crystal; symmetry; theory; result
Sc3Sn; Pm-3m; DFT (r2SCAN); "Sc 3d orbital occupancy per atom 1.9; centroid of the occupied Sc 3d PDOS (E_F = 0) -1.29 eV; Sn 5s orbital occupancy per atom 1.4; centroid of the occupied Sn 5s PDOS (E_F = 0) -7.94 eV; Sn 5p orbital occupancy per atom 3.5; centroid of the occupied Sn 5p PDOS (E_F = 0) -2.64 eV"
MnRu3Al2; Cmmm; DFT (r2SCAN); "Mn 3d orbital occupancy per atom 5.5; centroid of the occupied Mn 3d PDOS (E_F = 0) -2.71 eV; Ru 4d orbital occupancy per atom 7.5; centroid of the occupied Ru 4d PDOS (E_F = 0) -2.30 eV; Al 3p orbital occupancy per atom 2.1; centroid of the occupied Al 3p PDOS (E_F = 0) -3.55 eV"
NbMnSn4; P6_222; DFT (r2SCAN); "Sn 5p orbital occupancy per atom 2.6; centroid of the occupied Sn 5p PDOS (E_F = 0) -3.13 eV"
K2InGaF6; R-3; DFT (r2SCAN); "Ga 4s orbital occupancy per atom 0.4; VBM-referenced center of mass of the occupied Ga 4s partial DOS -7.20 eV; Ga 4p orbital occupancy per atom 0.6; VBM-referenced center of mass of the occupied Ga 4p partial DOS -5.18 eV; F 2p orbital occupancy per atom 5.6; VBM-referenced center of mass of the occupied F 2p partial DOS -3.86 eV"
Sr2YbIrO6; P2_1/c; DFT (r2SCAN); "Yb 5d orbital occupancy per atom 1.3; centroid of the occupied Yb 5d PDOS (E_F = 0) -3.95 eV; Yb 4f orbital occupancy per atom 13.1; centroid of the occupied Yb 4f PDOS (E_F = 0) -1.62 eV; Ir 5d orbital occupancy per atom 6.3; centroid of the occupied Ir 5d PDOS (E_F = 0) -4.74 eV"
K3ScCl6; P21/c; r2SCAN+rVV10; "K 3p orbital occupancy per atom 6.0; VBM-referenced center of mass of the occupied K 3p partial DOS -11.25 eV; Sc 3d orbital occupancy per atom 1.5; Cl 3p orbital occupancy per atom 5.6; VBM-referenced center of mass of the occupied Cl 3p partial DOS -1.20 eV"
Pa2Se4Cl; Ima2; r2SCAN+rVV10; "Pa 6d orbital occupancy per atom 2.6; Pa 5f orbital occupancy per atom 1.7; centroid of the occupied Pa 5f PDOS (E_F = 0) -1.98 eV; Se 4p orbital occupancy per atom 4.2; centroid of the occupied Se 4p PDOS (E_F = 0) -3.13 eV; Cl 3p orbital occupancy per atom 5.2"
YAgS2; Pnma; DFT (r2SCAN); "Ag 4d orbital occupancy per atom 9.8; VBM-referenced center of mass of the occupied Ag 4d partial DOS -3.19 eV; Y 4d orbital occupancy per atom 1.7; S 3p orbital occupancy per atom 4.9; VBM-referenced center of mass of the occupied S 3p partial DOS -2.38 eV"
K3Cr(OH)6; R-3c; r2SCAN+U; "H 1s orbital occupancy per atom 0.3; VBM-referenced center of mass of the occupied H 1s partial DOS -5.88 eV"
La3AuN; Cmcm; r2SCAN+rVV10; "La 5d orbital occupancy per atom 2.0; centroid of the occupied La 5d PDOS (E_F = 0) -1.80 eV; La 4f orbital occupancy per atom 0.2; centroid of the occupied La 4f PDOS (E_F = 0) -1.96 eV; Au 5d orbital occupancy per atom 9.5; centroid of the occupied Au 5d PDOS (E_F = 0) -4.87 eV"
Fe8Al2Si; C2/m; DFT (r2SCAN); "Fe 3d orbital occupancy per atom 6.8; centroid of the occupied Fe 3d PDOS (E_F = 0) -2.62 eV; Al 3p orbital occupancy per atom 2.6; centroid of the occupied Al 3p PDOS (E_F = 0) -3.96 eV; Si 3p orbital occupancy per atom 3.2; centroid of the occupied Si 3p PDOS (E_F = 0) -4.58 eV"
Tl2SnAs2S6; P-3; r2SCAN+rVV10; "Tl 6s orbital occupancy per atom 1.9; VBM-referenced center of mass of the occupied Tl 6s partial DOS -3.86 eV; Tl 6p orbital occupancy per atom 0.9; Sn 5s orbital occupancy per atom 1.2; VBM-referenced center of mass of the occupied Sn 5s partial DOS -7.96 eV; Sn 5p orbital occupancy per atom 2.0"
BaGd2Se4; Pnma; r2SCAN+rVV10; "Ba 5p orbital occupancy per atom 6.0; VBM-referenced center of mass of the occupied Ba 5p partial DOS -12.47 eV; Gd 5d orbital occupancy per atom 1.8; Gd 4f orbital occupancy per atom 7.1; VBM-referenced center of mass of the occupied Gd 4f partial DOS -4.53 eV; Se 4p orbital occupancy per atom 4.9"
Fr3PuO4(OH)2·3H2O; C2/c; r2SCAN+U; "Pu 6d orbital occupancy per atom 1.7; VBM-referenced center of mass of the occupied Pu 6d partial DOS -3.07 eV; Pu 5f orbital occupancy per atom 4.8; VBM-referenced center of mass of the occupied Pu 5f partial DOS -1.38 eV; O 2p orbital occupancy per atom 4.8; VBM-referenced center of mass of the occupied O 2p partial DOS -2.51 eV"
Cu3O2(AsF6); C2/m; r2SCAN+U+rVV10; "Cu 3d orbital occupancy per atom 9.4; centroid of the occupied Cu 3d PDOS (E_F = 0) -3.33 eV; As 4s orbital occupancy per atom 0.6; centroid of the occupied As 4s PDOS (E_F = 0) -13.06 eV; As 4p orbital occupancy per atom 0.9; centroid of the occupied As 4p PDOS (E_F = 0) -9.29 eV"
ZrAgInGa; Pmmm; DFT (r2SCAN); "Zr 4d orbital occupancy per atom 3.3; centroid of the occupied Zr 4d PDOS (E_F = 0) -1.93 eV; Ag 4d orbital occupancy per atom 9.7; centroid of the occupied Ag 4d PDOS (E_F = 0) -5.18 eV; In 5s orbital occupancy per atom 1.1; centroid of the occupied In 5s PDOS (E_F = 0) -6.02 eV"
Tb2Au2Sn; P4/mbm; DFT (r2SCAN); "Sn 5p orbital occupancy per atom 3.0; centroid of the occupied Sn 5p PDOS (E_F = 0) -2.68 eV"
KMnSnCl5; C2/c; r2SCAN+U+rVV10; "K 3p orbital occupancy per atom 6.0; VBM-referenced center of mass of the occupied K 3p partial DOS -12.87 eV; Mn 3d orbital occupancy per atom 5.2; VBM-referenced center of mass of the occupied Mn 3d partial DOS -3.52 eV; Sn 5s orbital occupancy per atom 1.9; VBM-referenced center of mass of the occupied Sn 5s partial DOS -4.65 eV"
C11H11NO6; P-1; r2SCAN+rVV10; "N 2p orbital occupancy per atom 2.0; VBM-referenced center of mass of the occupied N 2p partial DOS -7.36 eV"
Rb3Ca(AsO4)2; C2/m; DFT (r2SCAN); "O 2p orbital occupancy per atom 5.0; VBM-referenced center of mass of the occupied O 2p partial DOS -1.65 eV"
Ti4CrTc5; P4/mmm; DFT (r2SCAN); "Ti 3d orbital occupancy per atom 2.9; centroid of the occupied Ti 3d PDOS (E_F = 0) -1.91 eV; Cr 3d orbital occupancy per atom 5.1; centroid of the occupied Cr 3d PDOS (E_F = 0) -2.50 eV; Tc 4d orbital occupancy per atom 6.2; centroid of the occupied Tc 4d PDOS (E_F = 0) -2.28 eV"
HfTiCu2Sn4; P4mm; DFT (r2SCAN); "Sn 5s orbital occupancy per atom 1.4; centroid of the occupied Sn 5s PDOS (E_F = 0) -7.76 eV; Sn 5p orbital occupancy per atom 2.9; centroid of the occupied Sn 5p PDOS (E_F = 0) -3.41 eV"
RhIr4; R-3m; DFT (r2SCAN); "Rh 4d orbital occupancy per atom 8.2; centroid of the occupied Rh 4d PDOS (E_F = 0) -3.24 eV; Ir 5d orbital occupancy per atom 7.8; centroid of the occupied Ir 5d PDOS (E_F = 0) -3.97 eV"
MoGa2; Cmcm; DFT (r2SCAN); "Mo 4d orbital occupancy per atom 5.5; centroid of the occupied Mo 4d PDOS (E_F = 0) -2.19 eV; Ga 4s orbital occupancy per atom 1.0; centroid of the occupied Ga 4s PDOS (E_F = 0) -6.89 eV; Ga 4p orbital occupancy per atom 2.0; centroid of the occupied Ga 4p PDOS (E_F = 0) -3.85 eV"